formula & space group & system & theory & result \\
\hline
Pd5HgP & P4/mmm, tetragonal & gold-for-mercury substitution (AuHg), 1/4 substitution & vdW-DF3-opt1 & density of electronic states g(E) within roughly 0.4 eV on either side of the Fermi level 0.466 states/eV per atom \\
BaSc2ZrO6 & Pmn21, orthorhombic & - & r2SCAN+rVV10 & calculated maximum bandgap in the neighbourhood of the Fermi energy 4.440 eV; calculated electronic gap between occupied and empty levels 4.440 eV \\